Formula & Case & Method & Bond length r(C–C) in the defect center [Å] \\
\hline
4H-SiC & C interstitial, 4H polytype, charge state +2, point group Cs & HSE06 at r2SCAN's lattice & 1.259 \\